(10-11) Ni6W7 surface (space group R-3m), d_slab = 4.1 Å / PET-OMat-S (machine-learned potential) / surface energy 2.93 J/m²